When the N_{O}–N_{O} center in cubic O3Y2 (space group Ia-3) (charge +1, spin 1/2, about C2 symmetry, nucleus: Y with 4 O at 2.25 Å and 2 N at 2.27 Å, 2.27 Å from the atom with the most spin) is calculated with DD-PBE0 on HSE06 geometries (remark: the isotropic part lacks core polarization), the isotropic HFCC of ⁸⁹Y is 5.63 MHz and the anisotropic ⁸⁹Y hyperfine parameter b (A∥ = a + 2b) is -0.23 MHz.